Computed values

Compound	System	Functional	Remark	Result
an isolated pair of neutral Fe and Se atoms	lowest electronic state found, relative to the separate atoms	scalar-relativistic r2SCAN	not checked against measurements	energy relative to the separated atoms at R = 0.6 Å 791.0 eV; energy relative to the separated atoms at R = 0.7 Å 468.2 eV; energy relative to the separated atoms at R = 0.8 Å 280.8 eV; energy relative to the separated atoms at R = 0.9 Å 169.2 eV; energy relative to the separated atoms at R = 1 Å 101.6 eV; energy relative to the separated atoms at R = 1.1 Å 62.68 eV
an isolated pair of neutral Mg and Ga atoms	lowest electronic state found, relative to the separate atoms	scalar-relativistic ωB97M-V	not checked against measurements	energy relative to the separated atoms at R = 0.2 Å 7115.0 eV; energy relative to the separated atoms at R = 0.25 Å 4519.5 eV; energy relative to the separated atoms at R = 0.3 Å 2957.1 eV; energy relative to the separated atoms at R = 0.35 Å 2004.9 eV; energy relative to the separated atoms at R = 0.4 Å 1401.0 eV; energy relative to the separated atoms at R = 0.45 Å 1006.4 eV
free pair of neutral yttrium atoms	lowest electronic state found, relative to the separated-atom limit	scalar-relativistic r2SCAN	not checked against measurements	energy relative to the separated atoms at R = 0.3 Å 9493.6 eV; energy relative to the separated atoms at R = 0.35 Å 6334.1 eV; energy relative to the separated atoms at R = 0.4 Å 4448.8 eV; energy relative to the separated atoms at R = 0.45 Å 3247.5 eV; energy relative to the separated atoms at R = 0.5 Å 2323.7 eV; energy relative to the separated atoms at R = 0.6 Å 1264.9 eV
free pair of neutral beryllium and gallium atoms	lowest electronic state found, relative to the separated-atom limit	scalar-relativistic ωB97M-V	not checked against measurements	energy relative to the separated atoms at R = 0.1 Å 8755.0 eV; energy relative to the separated atoms at R = 0.125 Å 6091.3 eV; energy relative to the separated atoms at R = 0.15 Å 4422.5 eV; energy relative to the separated atoms at R = 0.2 Å 2517.2 eV; energy relative to the separated atoms at R = 0.25 Å 1548.7 eV; energy relative to the separated atoms at R = 0.3 Å 1019.1 eV
an isolated pair of neutral Pd and Ta atoms	lowest electronic state found, relative to the separate atoms	scalar-relativistic CCSD(T)	not checked against measurements; lacks spin-orbit coupling, which matters here	energy relative to the separated atoms at R = 1.8 Å 0.996 eV
free pair of neutral cesium and lutetium atoms	lowest electronic state found, relative to the separated-atom limit	scalar-relativistic ωB97M-V	not checked against measurements	energy relative to the separated atoms at R = 2.6 Å 1.136 eV; energy relative to the separated atoms at R = 2.8 Å 0.513 eV; energy relative to the separated atoms at R = 3 Å 0.188 eV; energy relative to the separated atoms at R = 3.25 Å 0.017 eV
free pair of neutral arsenic and bismuth atoms	lowest electronic state found, relative to the separated-atom limit	scalar-relativistic PBE0	not checked against measurements	energy relative to the separated atoms at R = 0.8 Å 619.3 eV; energy relative to the separated atoms at R = 0.9 Å 380.6 eV; energy relative to the separated atoms at R = 1 Å 236.9 eV
free pair of neutral zinc and rhodium atoms	lowest electronic state found, relative to the separated-atom limit	scalar-relativistic LDA	not checked against measurements	energy relative to the separated atoms at R = 0.3 Å 8489.8 eV; energy relative to the separated atoms at R = 0.35 Å 5696.4 eV; energy relative to the separated atoms at R = 0.4 Å 3943.4 eV; energy relative to the separated atoms at R = 0.45 Å 2834.2 eV; energy relative to the separated atoms at R = 0.5 Å 2065.5 eV; energy relative to the separated atoms at R = 0.6 Å 1074.3 eV
an isolated pair of neutral Be and Re atoms	lowest electronic state found, relative to the separate atoms	scalar-relativistic PBE0	not checked against measurements; lacks spin-orbit coupling, which matters here	energy relative to the separated atoms at R = 0.7 Å 159.5 eV; energy relative to the separated atoms at R = 0.8 Å 96.01 eV; energy relative to the separated atoms at R = 0.9 Å 58.54 eV; energy relative to the separated atoms at R = 1 Å 36.49 eV; energy relative to the separated atoms at R = 1.1 Å 22.88 eV; energy relative to the separated atoms at R = 1.2 Å 14.43 eV
free pair of neutral aluminum and rhenium atoms	lowest electronic state found, relative to the separated-atom limit	scalar-relativistic PBE0	not checked against measurements	energy relative to the separated atoms at R = 0.25 Å 9168.5 eV; energy relative to the separated atoms at R = 0.3 Å 5829.2 eV; energy relative to the separated atoms at R = 0.35 Å 3900.6 eV; energy relative to the separated atoms at R = 0.4 Å 2715.6 eV; energy relative to the separated atoms at R = 0.45 Å 1938.6 eV; energy relative to the separated atoms at R = 0.5 Å 1402.2 eV
free pair of neutral helium and krypton atoms	lowest electronic state found, relative to the separated-atom limit	scalar-relativistic Hartree-Fock	the same calculation in r2SCAN missed its lab check on noble gases' repulsion below 80 eV	energy relative to the separated atoms at R = 2.2 Å 0.557 eV; energy relative to the separated atoms at R = 2.4 Å 0.276 eV; energy relative to the separated atoms at R = 2.6 Å 0.135 eV; energy relative to the separated atoms at R = 2.8 Å 0.066 eV; energy relative to the separated atoms at R = 3 Å 0.032 eV
free pair of neutral aluminum and gallium atoms	lowest electronic state found, relative to the separated-atom limit	scalar-relativistic LDA	not checked against measurements	energy relative to the separated atoms at R = 0.5 Å 789.8 eV; energy relative to the separated atoms at R = 0.6 Å 463.7 eV; energy relative to the separated atoms at R = 0.7 Å 272.2 eV; energy relative to the separated atoms at R = 0.8 Å 160.0 eV; energy relative to the separated atoms at R = 0.9 Å 97.07 eV; energy relative to the separated atoms at R = 1 Å 61.51 eV
free pair of neutral boron and copper atoms	lowest electronic state found, relative to the separated-atom limit	scalar-relativistic CCSD(T)	not checked against measurements	energy relative to the separated atoms at R = 1.4 Å 0.639 eV; energy relative to the separated atoms at R = 1.5 Å -0.795 eV; energy relative to the separated atoms at R = 1.6 Å -1.663 eV
free pair of neutral calcium and yttrium atoms	lowest electronic state found, relative to the separated-atom limit	scalar-relativistic MP2	not checked against measurements	energy relative to the separated atoms at R = 0.9 Å 208.4 eV; energy relative to the separated atoms at R = 1 Å 137.3 eV; energy relative to the separated atoms at R = 1.1 Å 92.96 eV; energy relative to the separated atoms at R = 1.2 Å 63.80 eV; energy relative to the separated atoms at R = 1.3 Å 44.16 eV; energy relative to the separated atoms at R = 1.4 Å 30.79 eV
free pair of neutral sulfur and calcium atoms	lowest electronic state found, relative to the separated-atom limit	scalar-relativistic CCSD(T)	not checked against measurements	energy relative to the separated atoms at R = 0.15 Å 11148.8 eV; energy relative to the separated atoms at R = 0.2 Å 6396.4 eV; energy relative to the separated atoms at R = 0.25 Å 4073.9 eV; energy relative to the separated atoms at R = 0.3 Å 2807.6 eV; energy relative to the separated atoms at R = 0.35 Å 1932.6 eV; energy relative to the separated atoms at R = 0.4 Å 1365.9 eV
free pair of neutral rhodium and platinum atoms	lowest electronic state found, relative to the separated-atom limit	scalar-relativistic LDA	not checked against measurements	energy relative to the separated atoms at R = 0.9 Å 415.2 eV; energy relative to the separated atoms at R = 1 Å 249.6 eV